The band of the antisymmetric C-H stretch of CH2 bonded to C and N (the lower in wavenumber of 2 such; one mode per cell) at the reacting site after the step Hf(NEtMe)4 → Hf(NEtMe)3* + NEtMe* on clean Si(100)-p(2×2) with buckled dimers (1.2 nm² cell) was studied in r2SCAN+rVV10 (remark: the product may have lower forms), where its harmonic normal-mode frequency equals 2950 1/cm, its anharmonic wavenumber estimated from a Morse potential equals 2816 1/cm and its vibrational wavenumber in the harmonic approximation with hydrogen exchanged for deuterium equals 2188 1/cm.
The band of the O-H stretch of weakly hydrogen-bonded OH bonded to Si (one mode per cell) at the reacting site before the step O-H* + Si(nPr)Cl3 → O-SiCl3* + C3H8 on (101)-oriented alpha-cristobalite SiO2 with 4.9 Q3 Si-OH surface sites per nm² (1.6 nm² cell) was studied in r2SCAN+rVV10 (remark: such values missed their lab check in r2SCAN+rVV10), where its harmonic normal-mode frequency equals 3697 1/cm and its vibrational wavenumber in the harmonic approximation with hydrogen exchanged for deuterium equals 2693 1/cm.